Simulation summary

amorphous Si₃N₄ bearing fluorine and NH in a rearranged geometry, one impact of a neutral 25 eV Ar atom, incident along the normal, aimed at a point 0.1 Å from the middle of the widest gap between the top atoms, on a line that passes 0.24 Å from H 1.7 Å below the top and 0.37 Å from N 2.5 Å below the top, slab at 0 K, at the moment of the greatest force on the projectile by RPBE on r²SCAN geometries (remark: not checked against measurements; one trajectory, not a mean; a learned potential made the glass) => potential energy (relative to the slab at rest and the projectile far away) 8.60 eV
OH-terminated α-cristobalite SiO₂(101) with 4.9 single Si-OH groups per nm², band of the Mo-N stretch of NH2 bonded to Mo (mixed with the wag of NH2 bonded to Mo; one mode per cell) at the reacting site after the step O-MoCl4* + NH3 → O-MoCl3(NH2)* + HCl (earlier: MoCl5 binds at O-H and loses Cl as HCl), cell covering 1.6 square nanometres by DFT (PBEsol) (remark: the product may have lower forms) => mean length of the stretching bonds 1.911 Å